DFT results

PBEsol ΔSCF on r2SCAN+rVV10 geometries gives a Zr atom (bonded to 4 N, and to O of the surface) of intact adsorbed Zr(NEtMe)4 on amorphous Al₂O₃ with 7.2 OH groups/nm² (surface coverage 0.45 nm⁻²) (remark: not checked against measurements; one small patch, and a learned potential made the glass; the surface is metastable, as it has a lower form; at best metastable, as a reacted form is lower; a bond of the surface opens; less sure for a transition metal in a compound) a core-level Zr 3d5/2 binding-energy shift (relative to Zr bonded to 4 N in gaseous Zr(NEtMe)4) of 0.74 eV.